Computed values

## trigonal TlCdRhBr₆ [P312], on the lattice of TlCdRhCl6
PET-MAD-S 1.6 (machine-learned potential) results
remark: without LO-TO splitting
highest Γ-point phonon frequency: 255 cm-1